Simulation summary

Compound  Case  Functional  Remark  Free-surface segregation energy from a substitutional site in bulk MoSi2 (negative if bound) (solute on the Si3N4 fracture surface) [eV]
tetragonal MoSi2(110)/β-Si3N4(0001) coincidence interface with Al substituting for Si  solute coverage 1 atom per 0.53 nm², 3:1 coincidence cell, 29.9° rotation, Si3N4 strained 3.1% and 2.8%  r²SCAN  not checked against measurements; an idealized interface, with no sites tried inside the Si3N4; the fracture surfaces are metastable; holds only for this coverage, as the guest rebuilds the face; includes a transfer of charge that parted faces wouldn't have  -0.88